Simulation summary

Calculations on a stack of HfO2 on GaAs(110) (interface 1, the upper (110) face of GaAs against HfO2) with TASK (remark: one small model of the interface; the same calculation in HSE06 missed its lab check) yield a valence band discontinuity, E_v(GaAs) − E_v(amorphous HfO2) of 3.14 eV and a conduction band minimum of amorphous HfO2 relative to the GaAs conduction band minimum of 0.61 eV.